RhGe in Pnma, r2SCAN structure, axes b < a < c / PBEsol + Boltzmann transport with a constant relaxation time (remark: the same calculation in r2SCAN missed its lab check on Hall coefficients for a constant mean free path; a component's sign depends on the scattering that is assumed; so anisotropic that a polycrystal's value can lie far from the mean) / ordinary weak-field Hall coefficient at 295 K (negative if electron-like) (field along a): 3.51 ×10⁻¹⁰ m³/C / ordinary weak-field Hall coefficient at 295 K (negative if electron-like) (field along b): -1.27 ×10⁻¹⁰ m³/C / ordinary weak-field Hall coefficient at 295 K (negative if electron-like) (field along c): 3.52 ×10⁻¹⁰ m³/C / ordinary weak-field Hall coefficient at 295 K (negative if electron-like) (averaged over directions): 1.92 ×10⁻¹⁰ m³/C
LaRuGe3 in I4mm, r2SCAN structure / PBEsol + Boltzmann transport with a constant mean free path (remark: the same calculation in r2SCAN missed its lab check) / ordinary weak-field Hall coefficient at 295 K (negative if electron-like) (field along a): 0.027 ×10⁻¹⁰ m³/C / ordinary weak-field Hall coefficient at 295 K (negative if electron-like) (field along c): 1.80 ×10⁻¹⁰ m³/C / ordinary weak-field Hall coefficient at 295 K (negative if electron-like) (averaged over directions): 0.618 ×10⁻¹⁰ m³/C
6H-CaAlSi in P6_3/mmc, cell and coordinates from the r²SCAN meta-GGA / HSE06 + Boltzmann transport with a constant relaxation time (remark: the same calculation in r2SCAN missed its lab check on Hall coefficients for a constant mean free path; the mean Hall coefficient's sign depends on the scattering that is assumed; so anisotropic that a polycrystal's value can lie far from the mean) / ordinary weak-field Hall coefficient at 295 K (negative if electron-like) (field along a): 2.11 ×10⁻¹⁰ m³/C / ordinary weak-field Hall coefficient at 295 K (negative if electron-like) (field along c): -0.399 ×10⁻¹⁰ m³/C / ordinary weak-field Hall coefficient at 295 K (negative if electron-like) (averaged over directions): 1.27 ×10⁻¹⁰ m³/C
L12 TiPt3 in Pm-3m, cell and coordinates from the r²SCAN meta-GGA / HSE06 + Boltzmann transport with a constant relaxation time (remark: the same calculation in r2SCAN missed its lab check on Hall coefficients for a constant mean free path; the mean Hall coefficient's sign depends on the scattering that is assumed; may not be converged) / ordinary weak-field Hall coefficient at 295 K (negative if electron-like): 9.51 ×10⁻¹⁰ m³/C
ZrAu4 in Pnma, r2SCAN structure, axes b < a < c / r2SCAN + Boltzmann transport with a constant relaxation time (remark: this method missed its lab check on Hall coefficients for a constant mean free path) / ordinary weak-field Hall coefficient at 295 K (negative if electron-like) (field along a): -7.15 ×10⁻¹⁰ m³/C / ordinary weak-field Hall coefficient at 295 K (negative if electron-like) (field along b): -7.50 ×10⁻¹⁰ m³/C / ordinary weak-field Hall coefficient at 295 K (negative if electron-like) (field along c): -4.30 ×10⁻¹⁰ m³/C / ordinary weak-field Hall coefficient at 295 K (negative if electron-like) (averaged over directions): -6.32 ×10⁻¹⁰ m³/C
Nb2Te3 (niobium telluride) in C2/m, r2SCAN-relaxed structure, b < c < a / PBEsol + Boltzmann transport with a constant relaxation time (remark: the same calculation in r2SCAN missed its lab check on Hall coefficients for a constant mean free path; without dispersion, so weakly bound layers or chains may lie too far apart; the mean Hall coefficient's sign depends on the scattering that is assumed; so anisotropic that a polycrystal's value can lie far from the mean) / ordinary weak-field Hall coefficient at 295 K (negative if electron-like) (averaged over directions): 0.151 ×10⁻¹⁰ m³/C
Ti6O in P-31m, r2SCAN structure / PBEsol + Boltzmann transport with a constant mean free path (remark: the same calculation in r2SCAN missed its lab check; the mean Hall coefficient's sign depends on the scattering that is assumed; so anisotropic that a polycrystal's value can lie far from the mean) / ordinary weak-field Hall coefficient at 295 K (negative if electron-like) (field along a): -0.667 ×10⁻¹⁰ m³/C / ordinary weak-field Hall coefficient at 295 K (negative if electron-like) (field along c): 4.95 ×10⁻¹⁰ m³/C / ordinary weak-field Hall coefficient at 295 K (negative if electron-like) (averaged over directions): 1.21 ×10⁻¹⁰ m³/C
NaCl-type lanthanum antimonide, cell and coordinates from the r²SCAN meta-GGA / LAK + Boltzmann transport with a constant relaxation time (remark: the same calculation in r2SCAN missed its lab check on Hall coefficients for a constant mean free path; without dispersion, so weakly bound layers or chains may lie too far apart; its Fermi surface is small, so slight doping could change this greatly) / ordinary weak-field Hall coefficient at 295 K (negative if electron-like): -189 ×10⁻¹⁰ m³/C
Ti2Ni-type Hf2Rh, cell and coordinates from the r²SCAN meta-GGA / HSE06 + Boltzmann transport with a constant relaxation time (remark: the same calculation in r2SCAN missed its lab check on Hall coefficients for a constant mean free path; the mean Hall coefficient's sign depends on the scattering that is assumed; may not be converged) / ordinary weak-field Hall coefficient at 295 K (negative if electron-like): 1.07 ×10⁻¹⁰ m³/C
W in Im-3m / RPBE + Boltzmann transport with electron-phonon scattering (remark: the same calculation in r2SCAN missed its lab check on Hall coefficients for a constant mean free path) / ordinary weak-field Hall coefficient at 295 K (negative if electron-like): 1.51 ×10⁻¹⁰ m³/C / phonon-limited Hall mobility at 295 K: 27 cm²/(V s)
B2 PdCu in Pm-3m, cell and coordinates from the r²SCAN meta-GGA / LAK + Boltzmann transport with a constant relaxation time (remark: the same calculation in r2SCAN missed its lab check on Hall coefficients for a constant mean free path; the mean Hall coefficient's sign depends on the scattering that is assumed) / ordinary weak-field Hall coefficient at 295 K (negative if electron-like): -1.26 ×10⁻¹⁰ m³/C
Sb in Pm-3m, r2SCAN structure / LAK + Boltzmann transport with a constant relaxation time (remark: the same calculation in r2SCAN missed its lab check on Hall coefficients for a constant mean free path; without dispersion, so weakly bound layers or chains may lie too far apart; the lattice has imaginary phonons at 295 K in one or more functionals) / ordinary weak-field Hall coefficient at 295 K (negative if electron-like): 0.330 ×10⁻¹⁰ m³/C
Zr2Ga3 in Fdd2, r2SCAN structure, axes c < a < b / r2SCAN+SOC + Boltzmann transport with a constant relaxation time (remark: the same calculation in r2SCAN missed its lab check on Hall coefficients for a constant mean free path) / ordinary weak-field Hall coefficient at 295 K (negative if electron-like) (field along a): 1.79 ×10⁻¹⁰ m³/C / ordinary weak-field Hall coefficient at 295 K (negative if electron-like) (field along b): 0.395 ×10⁻¹⁰ m³/C / ordinary weak-field Hall coefficient at 295 K (negative if electron-like) (field along c): 5.90 ×10⁻¹⁰ m³/C / ordinary weak-field Hall coefficient at 295 K (negative if electron-like) (averaged over directions): 2.70 ×10⁻¹⁰ m³/C
A15 Nb3Os, cell and coordinates from the r²SCAN meta-GGA / r2SCAN + Boltzmann transport with a constant mean free path (remark: this method missed its lab check; the bands' parts of the mean Hall coefficient nearly cancel, so unequal scattering could change even its sign) / ordinary weak-field Hall coefficient at 295 K (negative if electron-like): 0.479 ×10⁻¹⁰ m³/C
SrAl2 in Imma, r2SCAN structure, axes a < c < b / LAK + Boltzmann transport with a constant relaxation time (remark: the same calculation in r2SCAN missed its lab check on Hall coefficients for a constant mean free path; a component's sign depends on the scattering that is assumed; so anisotropic that a polycrystal's value can lie far from the mean) / ordinary weak-field Hall coefficient at 295 K (negative if electron-like) (field along a): 9.62 ×10⁻¹⁰ m³/C / ordinary weak-field Hall coefficient at 295 K (negative if electron-like) (field along b): 29.5 ×10⁻¹⁰ m³/C / ordinary weak-field Hall coefficient at 295 K (negative if electron-like) (field along c): 15.3 ×10⁻¹⁰ m³/C / ordinary weak-field Hall coefficient at 295 K (negative if electron-like) (averaged over directions): 18.1 ×10⁻¹⁰ m³/C
α-NbPd3, cell and coordinates from the r²SCAN meta-GGA / LAK + Boltzmann transport with a constant mean free path (remark: the same calculation in r2SCAN missed its lab check) / ordinary weak-field Hall coefficient at 295 K (negative if electron-like) (field along a): 0.726 ×10⁻¹⁰ m³/C / ordinary weak-field Hall coefficient at 295 K (negative if electron-like) (field along c): 0.187 ×10⁻¹⁰ m³/C / ordinary weak-field Hall coefficient at 295 K (negative if electron-like) (averaged over directions): 0.546 ×10⁻¹⁰ m³/C
Pd5InP in P4/mmm, r2SCAN structure / LAK + Boltzmann transport with a constant mean free path (remark: the same calculation in r2SCAN missed its lab check; a component's sign depends on the scattering that is assumed) / ordinary weak-field Hall coefficient at 295 K (negative if electron-like) (field along a): -2.12 ×10⁻¹⁰ m³/C / ordinary weak-field Hall coefficient at 295 K (negative if electron-like) (field along c): 4.22 ×10⁻¹⁰ m³/C / ordinary weak-field Hall coefficient at 295 K (negative if electron-like) (averaged over directions): -0.003 ×10⁻¹⁰ m³/C
hexagonal vanadium disilicide, cell and coordinates from the r²SCAN meta-GGA / r2SCAN + Boltzmann transport with a constant mean free path (remark: this method missed its lab check; the bands' parts of the mean Hall coefficient nearly cancel, so unequal scattering could change even its sign) / ordinary weak-field Hall coefficient at 295 K (negative if electron-like) (field along a): -1.30 ×10⁻¹⁰ m³/C / ordinary weak-field Hall coefficient at 295 K (negative if electron-like) (field along c): 1.19 ×10⁻¹⁰ m³/C / ordinary weak-field Hall coefficient at 295 K (negative if electron-like) (averaged over directions): -0.469 ×10⁻¹⁰ m³/C
SrIrIn4 intermetallic in Pmma, r2SCAN-relaxed structure, b < c < a / LAK + Boltzmann transport with a constant relaxation time (remark: the same calculation in r2SCAN missed its lab check on Hall coefficients for a constant mean free path) / ordinary weak-field Hall coefficient at 295 K (negative if electron-like) (field along a): 10.1 ×10⁻¹⁰ m³/C / ordinary weak-field Hall coefficient at 295 K (negative if electron-like) (field along b): 11.1 ×10⁻¹⁰ m³/C / ordinary weak-field Hall coefficient at 295 K (negative if electron-like) (field along c): 6.70 ×10⁻¹⁰ m³/C / ordinary weak-field Hall coefficient at 295 K (negative if electron-like) (averaged over directions): 9.27 ×10⁻¹⁰ m³/C
BaPd2P4 (barium palladium phosphide) in I4/mmm, cell and coordinates from the r²SCAN meta-GGA / LAK + Boltzmann transport with a constant mean free path (remark: the same calculation in r2SCAN missed its lab check) / ordinary weak-field Hall coefficient at 295 K (negative if electron-like) (field along a): 14.2 ×10⁻¹⁰ m³/C / ordinary weak-field Hall coefficient at 295 K (negative if electron-like) (field along c): 24.7 ×10⁻¹⁰ m³/C / ordinary weak-field Hall coefficient at 295 K (negative if electron-like) (averaged over directions): 17.7 ×10⁻¹⁰ m³/C
ScHCl in R-3m, cell and coordinates from the r²SCAN meta-GGA / LAK + Boltzmann transport with a constant relaxation time (remark: the same calculation in r2SCAN missed its lab check on Hall coefficients for a constant mean free path; without dispersion, so weakly bound layers or chains may lie too far apart; a component's sign depends on the scattering that is assumed; so anisotropic that a polycrystal's value can lie far from the mean; numerically unsure, as it hardly conducts in one direction) / ordinary weak-field Hall coefficient at 295 K (negative if electron-like) (field along a): -40.9 ×10⁻¹⁰ m³/C / ordinary weak-field Hall coefficient at 295 K (negative if electron-like) (field along c): 43.5 ×10⁻¹⁰ m³/C / ordinary weak-field Hall coefficient at 295 K (negative if electron-like) (averaged over directions): -12.8 ×10⁻¹⁰ m³/C
LaRu4P12 in Im-3, r2SCAN structure / r2SCAN + Boltzmann transport with a constant relaxation time (remark: this method missed its lab check on Hall coefficients for a constant mean free path) / ordinary weak-field Hall coefficient at 295 K (negative if electron-like): 4.03 ×10⁻¹⁰ m³/C
pyrite-type osmium dioxide, cell and coordinates from the r²SCAN meta-GGA / r2SCAN + Boltzmann transport with a constant relaxation time (remark: this method missed its lab check on Hall coefficients for a constant mean free path) / ordinary weak-field Hall coefficient at 295 K (negative if electron-like): 2.26 ×10⁻¹⁰ m³/C
LaMg2Ni intermetallic in Cmcm, relaxed using the r2SCAN functional, a the shortest axis and b the longest / LAK + Boltzmann transport with a constant mean free path (remark: the same calculation in r2SCAN missed its lab check; a component's sign depends on the scattering that is assumed; so anisotropic that a polycrystal's value can lie far from the mean) / ordinary weak-field Hall coefficient at 295 K (negative if electron-like) (field along a): 10.2 ×10⁻¹⁰ m³/C / ordinary weak-field Hall coefficient at 295 K (negative if electron-like) (field along b): 2.25 ×10⁻¹⁰ m³/C / ordinary weak-field Hall coefficient at 295 K (negative if electron-like) (field along c): -1.21 ×10⁻¹⁰ m³/C / ordinary weak-field Hall coefficient at 295 K (negative if electron-like) (averaged over directions): 3.73 ×10⁻¹⁰ m³/C